* HfTiCN (No. 123), (110)-oriented surface, 4.5 Å film: PBE mean distance to the nearest neighbour 2.141 Å, distance between the film's outermost nuclei 2.255 Å, shortest distance between two atoms 2.073 Å
* ordered Cd0.5Zn0.5Se (No. 156), (11-20)-oriented surface, 8.3 Å film: LDA ionization potential 5.9 eV
* SnGe2SeTe2 (No. 156): PBEsol formation energy -0.2 eV/atom
* RhLaGe3 (No. 107), (100)-oriented surface, 6.6 Å film: LDA work function 4.2 eV